Simulation summary

| compound | system | functional | remark | shift in bulk-based ionization potential from the bare-slab value (averaged over both surfaces) [eV] |
|---|---|---|---|---|
| polar o-phase (Pca21) ZrO2 (011) film with 8 layers of metal ions and vacuum on both sides | polar axis c, with 1 NH3 taken up on each face per 38 Å² cell | one-shot HSE06 on r2SCAN+rVV10 orbitals and geometries | not checked against measurements; the bare film is only metastable; it may have no barrier to the lower form; sensitive to the arrangement of H; only metastable | 0.35 |